Calculated properties

Q: What does r2SCAN give for SnGe3S4 in C2/m?
A: The ΔH<sub>f</sub> is -0.20 eV atom⁻¹.

Q: What does PBEsol give for GePb<sub>3</sub>C<sub>3</sub>Sn in R3m?
A: The ΔH<sub>f</sub> is 1.11 eV atom⁻¹.

Q: What does PBE give for Tb3FeAlS7 in P63?
A: The ΔH<sub>f</sub> is -1.85 eV atom⁻¹.

Q: What does PET-MAD-S 1.6 (machine-learned potential) give for AlBNAs in R3m?
A: The ΔH<sub>f</sub> is -0.65 eV atom⁻¹.

Q: What does PBE+D3(BJ) give for LiAlTe<sub>2</sub> in R-3m?
A: The ΔH<sub>f</sub> is -0.61 eV atom⁻¹.

Q: What does LDA give for Cu<sub>5</sub>S<sub>3</sub>Se<sub>2</sub> in R3m?
A: The ΔH<sub>f</sub> is -0.11 eV atom⁻¹.

Q: What does PBE give for InGaO3 in I4/mcm?
A: The ΔH<sub>f</sub> is -1.43 eV atom⁻¹.

Q: What does PBE give for BaCaTi<sub>2</sub>O<sub>6</sub> in Imm2?
A: The ΔH<sub>f</sub> is -3.09 eV atom⁻¹.

Q: What does PBE give for SrAl<sub>2</sub>SnO<sub>6</sub> in P-3m1?
A: The ΔH<sub>f</sub> is -2.35 eV atom⁻¹.

Q: What does r2SCAN give for Ga3AlSb2As2 in Cm (remark: doubtful: it includes the strain energy of another functional's geometry)?
A: The ΔH<sub>f</sub> is -0.32 eV atom⁻¹.

Q: What does PBEsol give for Hf<sub>2</sub>CSi in R-3m (remark: doubtful: it includes the strain energy of another functional's geometry)?
A: The ΔH<sub>f</sub> is -0.78 eV atom⁻¹.

Q: What does SevenNet-0 (machine-learned potential) give for Co3ZnC in Pm-3m?
A: The ΔH<sub>f</sub> is -0.06 eV atom⁻¹.